{"compound": "Sn3ZrO8", "space_group": "#121", "method": "MACE-MPA-0+D3(BJ) (machine-learned potential)", "remark": "doubtful: the cell and its end members may not have kept one structure", "alloy formation enthalpy from the P42/nmc parent compounds ZrO2 and SnO2 [meV/atom]": 8.325}